Simulation summary

Calculations on the reaction Mo(PhMe)2(g) + 3 (CH3)3CNH2(g) → Mo(s) + 3 CH3C(CH2)CH3(g) + 3 CH3CN(g) + 4 C2H4(g) with ωB97M-V with measured sublimation enthalpies (remark: this method missed its lab check) yield a ΔH_298K for the reaction of 5.00 eV.